{"compound": "low-density a-InGaZnO₄ (ρ = 4.75 g/cm³)", "system": "Ga atom (neighbours O at 1.79, 1.82, 1.83 and 1.96 Å; nearest metal Zn at 3.17 Å; 2.59 Å from the defect) at interstitial H (charge +1; as a hydroxyl; nearest metals Zn at 2.5 Å, In at 2.6 Å, Ga at 2.6 Å, Zn at 2.6 Å and Zn at 2.8 Å)", "method": "r²SCAN", "remark": "not checked against measurements; a learned potential made the glass; includes a lasting rearrangement of the glass; without the cell's charged background, about 0.2 eV higher per unit of positive charge; with the core hole its sign may differ", "initial-state contribution to the Ga 1s binding energy shift from the average over Ga atoms in the defect-free film [eV]": -0.08, "initial-state ΔBE(Ga 1s) vs. the same atom without the defect [eV]": -0.34}
{"compound": "amorphous form of Ga₂O₃", "system": "Ga atom (bonded to 5 O; 3.94 Å from the defect) at an O vacancy (charge 0; the missing O was bonded to 3 Ga; nearest metals Ga at 1.3 Å, Ga at 1.7 Å, Ga at 2.4 Å, Ga at 3.3 Å and Ga at 3.7 Å)", "method": "r²SCAN", "remark": "not checked against measurements; a learned potential made the glass; with the core hole its sign may differ", "initial-state contribution to the Ga 1s binding energy shift from the average over Ga atoms in the defect-free film [eV]": -0.07, "initial-state ΔBE(Ga 1s) vs. the same atom without the defect [eV]": 0.10}
{"compound": "amorphous indium gallium zinc oxide with an atomic ratio of In:Ga:Zn = 1:3:2", "system": "Ga atom (bonded to 4 O; 3.98 Å from the defect) at interstitial H (charge +1; as a hydroxyl; nearest metals Ga at 2.3 Å, Zn at 2.4 Å, Zn at 2.7 Å, Zn at 2.7 Å and Ga at 3.2 Å)", "method": "r²SCAN", "remark": "not checked against measurements; a learned potential made the glass; without the cell's charged background, about 0.2 eV higher per unit of positive charge; with the core hole its sign may differ", "initial-state contribution to the Ga 1s binding energy shift from the average over Ga atoms in the defect-free film [eV]": 0.44, "initial-state ΔBE(Ga 1s) vs. the same atom without the defect [eV]": 0.03}
{"compound": "amorphous Ga-Zn mixed oxide with a molar Ga-to-Zn ratio of 1:1", "system": "Ga atom (bonded to 5 O; 3.25 Å from the defect) at interstitial H (charge -1; as H on metal; nearest metals Zn at 1.7 Å, Zn at 1.8 Å, Ga at 2.5 Å, Zn at 3.1 Å and Ga at 3.3 Å)", "method": "r²SCAN", "remark": "not checked against measurements; a learned potential made the glass; usually not the lowest form at this charge; without the cell's charged background, about 0.2 eV higher per unit of positive charge; with the core hole its sign may differ", "initial-state contribution to the Ga 1s binding energy shift from the average over Ga atoms in the defect-free film [eV]": -0.27, "initial-state ΔBE(Ga 1s) vs. the same atom without the defect [eV]": -0.03}